DFT results

Crystal	Space group	Case	Functional	Remark	Result
3C-SiC	-	Sc-on-C substitution, defect charge +1, off-center Sc resembling an interstitial next to a vacancy, scattering by free carriers excluded, 1e20 defects per cm³	HSE06 (partly with r²SCAN force constants) + T-matrix and Boltzmann transport	the same calculation in r2SCAN missed its lab check on dopants that give free carriers; the defect's scattering is probably a little low; from a small supercell, whose images affect the defect strongly	mean defect-induced phonon scattering rate at 2 THz 0.56 ns⁻¹; mean defect-induced phonon scattering rate at 3 THz 3.5 ns⁻¹; mean defect-induced phonon scattering rate at 4 THz 16 ns⁻¹; mean defect-induced phonon scattering rate at 6 THz 270 ns⁻¹; mean defect-induced phonon scattering rate at 8 THz 260 ns⁻¹; mean defect-induced phonon scattering rate at 12 THz 210 ns⁻¹
β-Ga2O3	C2/m	W on Ga's site, octahedral Ga site, charge +3, no free-carrier scattering, 1e20 defects/cm³	PBEsol (partly with r²SCAN force constants) + T-matrix and Boltzmann transport	the same calculation in r2SCAN missed its lab check on dopants that give free carriers; the defect's scattering is probably a little low; the change in the bonds probably reaches beyond the atoms calculated	mean defect-induced phonon scattering rate at 1.5 THz 250 ns⁻¹; mean defect-induced phonon scattering rate at 2 THz 210 ns⁻¹; mean defect-induced phonon scattering rate at 3 THz 160 ns⁻¹; mean defect-induced phonon scattering rate at 4 THz 130 ns⁻¹; mean defect-induced phonon scattering rate at 6 THz 140 ns⁻¹